Simulation summary

## Au5Sb [R32]
PET-OMAD-S (machine-learned potential) results
remark: without LO-TO splitting
highest-frequency Γ mode without LO–TO splitting: 129 1/cm